Calculated properties

rev-vdW-DF2 run on dissociation step *CCCCC → *CCCC + *C on the (110) facet of Mo (remark: not checked against measurements) finished: ΔrE for separately adsorbed species = -0.69 eV
rev-vdW-DF2//r2SCAN+rVV10 run on Ru(0001) (clean surface), reaction [C2H5O]* + HfCl4 → Cl* + [C2H5O]HfCl3 at a full inhibitor layer of ethanol (bound by EtOH → C2H5O* + ½ H2; 5.7 per nm²), 1.57 nm² of surface per supercell (remark: not checked against measurements; the separated products may be too high) finished: overall energy change of reaction from isolated reactants to isolated products = -0.10 eV